Calculated properties

## V5Sb4 (I4/m), Mo substituting for V (12-fold site), 1 in 15
DFT (LDA) results
remark: doubtful: it includes the strain energy of another functional's geometry
substitution energy: 0.0 eV

## orthorhombic AgCNS (Pnnm), Ge substituting for S, 1 in 8
SOGGA results
substitution energy: 2.0 eV

## orthorhombic ordered MgS0.25Te0.75 (Pmn21, orthorhombic), oxygen replacing sulfur, 1 of 4 replaced
r²SCAN+D4 results
substitution energy: -1.4 eV

## monoclinic La2CuSi2 (C2/m, monoclinic), tin replacing silicon (3-fold site), 1 of 12 replaced
r²SCAN+SOC results
remark: doubtful: it includes the strain energy of another functional's geometry
substitution energy: 0.3 eV